Compound & Space group & Theory & Imaginary dielectric function ε$_{2}$ (interband only) at 0.5 eV & Imaginary dielectric function ε$_{2}$ (interband only) at 0.75 eV & Imaginary dielectric function ε$_{2}$ (interband only) at 1 eV & Imaginary dielectric function ε$_{2}$ (interband only) at 1.25 eV & Imaginary dielectric function ε$_{2}$ (interband only) at 1.5 eV & Imaginary dielectric function ε$_{2}$ (interband only) at 2 eV \\
\hline
Ni$_{4}$Co$_{2}$Sc & I4/mmm, no. 139 & DFT-r2SCAN & 92 & 68 & 51 & 39 & 31 & 25 \\